NbCoTe2 in P3m1, no. 156, Nb_{Te}^{×} defect (4-fold site), 36-site supercell, all Δμ = 0 relative to the elemental phases by r²SCAN+rVV10 -> formation energy 4.3 eV
RuFe2Al3 in P4/mmm, no. 123, Fe_{Ru}^{×} defect, 24-site supercell, all Δμ = 0 relative to the elemental phases by DFT-HSE06 (remark: doubtful: it includes the strain energy of another functional's geometry) -> formation energy 1.5 eV
GaAl5N6 in Amm2, no. 38, V_{Ga}^{×} defect, 48-site supercell, all Δμ = 0 relative to the elemental phases by r²SCAN+D3(BJ) (remark: doubtful: it includes the strain energy of another functional's geometry) -> formation energy 6.3 eV
L21 ScNi2Ga, Ni_{Sc}^{×} defect, 32-site supercell, all Δμ = 0 relative to the elemental phases by DFT (LDA) (remark: doubtful: it includes the strain energy of another functional's geometry) -> formation energy 1.9 eV
PrRu2Ge2 in I4/mmm, no. 139, V_{Ru}^{×} defect, 25-site supercell, all Δμ = 0 relative to the elemental phases by MACE-MPA-0 (machine-learned potential) -> formation energy 1.3 eV
CsMg2Cd2As3 in P4mm, no. 99, V_{Cd}^{×} defect, 32-site supercell, all Δμ = 0 relative to the elemental phases by DFT-r2SCAN -> formation energy 1.8 eV
Pb4Sn2S3Te3 in P3m1, no. 156, Sn_{i}^{×} defect, 48-site supercell, all Δμ = 0 relative to the elemental phases by PET-OMAD-S (machine-learned potential) -> formation energy 1.7 eV
Zn6InGa8 in R-3, no. 148, V_{Ga}^{×} defect (next to 6 Ga, 1 In and 3 Zn), 30-site supercell, all Δμ = 0 relative to the elemental phases by DFT-r2SCAN -> formation energy 0.0 eV
ordered NbW0.5Mo0.5 in F-43m, no. 216, V_{Nb}^{×} defect (next to 4 Nb and 4 W), 32-site supercell, all Δμ = 0 relative to the elemental phases by rMS-RPBEl (remark: doubtful: it includes the strain energy of another functional's geometry) -> formation energy 3.6 eV
MgCdSSe in Pm, no. 6, V_{Se}^{×} defect (next to 3 Cd and 1 Mg), 32-site supercell, all Δμ = 0 relative to the elemental phases by vdW-DF-cx (remark: doubtful: it includes the strain energy of another functional's geometry) -> formation energy 2.8 eV
MgZn3S2Te2 in Pm, neutral Te vacancy (next to 1 Mg and 3 Zn), 32-atom cell, from the pure elements by DFT-PBEsol -> formation energy 2.3 eV
LaPdGa2Al4 in P4/mmm, no. 123, V_{Ga}^{×} defect, 32-site supercell, all Δμ = 0 relative to the elemental phases by DFT-r2SCAN (remark: doubtful) -> formation energy 1.9 eV